Calculated properties

Na8GeO6 (space group P6_3cm, hexagonal) by r2SCAN -> ΔEf -1.64 eV atom⁻¹
Sr3Th3PuN8 (space group R-3m, rhombohedral) by r2SCAN -> ΔEf -1.39 eV atom⁻¹
Ba3Cr2SbO9 (space group Ama2, orthorhombic) by r2SCAN+U -> ΔEf -2.59 eV atom⁻¹
Y4CI5 (space group C2/m, monoclinic) by r2SCAN+rVV10 -> ΔEf -1.32 eV atom⁻¹